* shorted FeCAP made of (001)-oriented Pca21 ZrO2 and Mo(110) electrodes, 8 cation planes thick, bcc Mo strained to fit the film, abrupt single-domain model, polarization counted from cubic fluorite, with 1/2 H added for each outermost cation at its top interface, polarized toward the top interface, at the interface that the polarization points toward: r2SCAN+rVV10 (remark: not checked against measurements; the film reconstructed here) areal density of H(film)–Mo(electrode) contacts 6.3 per nm², shortest distance from a film hydrogen atom to an electrode molybdenum atom 1.79 Å, average contact length d_avg from hydrogen in the film to molybdenum in the electrode 1.90 Å, areal density of O(film)–Mo(electrode) contacts 11.3 per nm², shortest distance from a film oxygen atom to an electrode molybdenum atom 2.15 Å, average contact length d_avg from oxygen in the film to molybdenum in the electrode 2.19 Å